Crystal & Symmetry & Case & Theory & E$_{vac}$ − E$_F$ [eV] \\
\hline
tetragonal intermetallic La$_2$Cu$_2$In(111) surface & P4/mbm & - & r²SCAN & 2.97 \\
Zr5Sn3N & P63/mcm & (0001) surface & r²SCAN & 3.27 \\
hexagonal intermetallic Sc$_5$Pb$_3$(11$\bar{2}$2) surface & P6$_3$/mcm & - & GGA-PBEsol & 3.71 \\
rhombohedral lithium silicide (Li$_2$Si) & R$\bar{3}$m & (01$\bar{1}$2) surface plane & r²SCAN+rVV10 & 2.92 \\
ZrPt & Cmcm & (131) surface & r²SCAN+rVV10 & 3.86 \\
Fe3Ni2 & I4/mmm & (103) surface & r²SCAN & 4.50 \\
hexagonal Er$_5$Ge$_3$N(11$\bar{2}$2) surface & P6$_3$/mcm & - & r²SCAN & 3.35 \\
orthorhombic intermetallic MgNiIn$_4$(150) surface & Cmcm & no spin & r²SCAN & 4.12 \\